Calculated properties

* V_O + N near the interface of a-HfO$_{2}$ on a-In$_{2}$O$_{3}$, 2.0 Å deep in a-HfO$_{2}$, measured from interface 1: r2SCAN meta-GGA (remark: one site in one model; the passivant doesn't stay bonded at the defect; the defect moves or rebonds away from this site; includes a wider rearrangement of the stack; the same calculation in HSE06 missed its lab check) transition level above valence band of amorphous In2O3 (+5/+4) 0.36 eV